Computed values

r²SCAN predicts that monoclinic intermetallic FePtNi (No. 8) has a density of states within about 0.4 eV of the Fermi energy of 0.757 states/eV per atom, a spin polarization P close to the Fermi level of -61.17 % and a maximum atom-resolved spin moment of 3.236 Bohr magnetons. PET-OMAD-S (machine-learned potential) gives a neutral missing Si atom (site 5 of 5) in orthorhombic ordered WGe0.25Si1.75 (No. 38) (supercell size: 24 atoms, reference: pure elements) an E_form of 2.6 eV. PBE gives the (101) tetragonal ordered Mg2Si0.5Ge0.5 surface (No. 123) (3.6 Å thick film) a valence band maximum below the vacuum level of 3.5 eV. PBE gives a (001) slab of monoclinic MnVO4 (manganese vanadium oxide) (No. 14) (4.9 Å thick film) a theoretical band gap of 0.9 eV.